According to DFT (LDA), Fe₄Ca₄P₄CN₃ (I4mm, no. 107) (remark: doubtful: it includes the strain energy of another functional's geometry) has an E_f of -0.99 eV/atom.
According to vdW-DF, Zn₅Mg₂O₇ (Imm2, no. 44) (Imm2 ordering, 43% unlike pairs) has an energy per atom referenced to the Imm2-ordered phase with 29% unlike pairs of -4.485 meV atom⁻¹.